Simulation summary

body-centered cubic V; DFT-LDA; B_0 211 GPa; vs measured: bulk modulus = 154 GPa (isothermal, pressure derivative fixed from ultrasonics, diamond anvil cell XRD)
cubic perovskite KMgH₃, -1.5% uniaxial strain along [111]; HSE06 hybrid DFT; calculated minimum direct energy gap 5.930 eV
TiTaGe₂ (Pmmm, orthorhombic); DFT (PBEsol); minimum optical phonon frequency ω_min at the Γ point (imaginary modes negative) 96.07 cm^-1
YRu2Si2 (I4/mmm); DFT (PBE); N(E) within ~0.2 eV of E_F 0.500 states/eV per atom
Li₂O (Fm3̄m, cubic), +2% biaxial strain in the (001) plane; DFT-LDA; calculated energy gap 4.76 eV; vs measured: unstrained Li2O (Fm-3m): band gap = 8.0 eV (single crystal)
Li₂AuSn (F4̄3m, cubic), at 16 GPa; DFT (PBEsol); N(E) within ~0.2 eV of E_F 0.215 states/eV per atom; average electron speed at the Fermi level 11.57 10⁵ m/s; Voigt–Reuss–Hill shear modulus 35.64 GPa; Young's modulus (Voigt–Reuss–Hill average) 98.49 GPa; elastic stiffness coefficient c11 155.8 GPa; elastic stiffness coefficient c12 130.6 GPa
HfCo2Si2 (I4/mmm); rSCAN; N(E) within ~0.2 eV of E_F 0.442 states/eV per atom
ordered Ge₀.₇₅Si₀.₂₅ (P4̄m2, tetragonal); PBE0; calculated minimum direct energy gap 1.824 eV